First-principles data

La3YNi4 (Cm, No. 8)
functional: r2SCAN
volume per atom: 22.0 Å³ per atom

MgCd5S2Te4 (P3m1, No. 156)
functional: optB88-vdW
remark: doubtful: the cell isn't fully relaxed
enthalpy of formation: -0.60 eV/atom

Ca2MgSe3 (Immm, No. 71)
functional: r2SCAN
remark: doubtful
m_e*: 0.42 mₑ

Na3H2At (I4/mmm, No. 139), +2% biaxial strain parallel to (001), zero out-of-plane strain
functional: HISS+SOC
computed E_g: 3.97 eV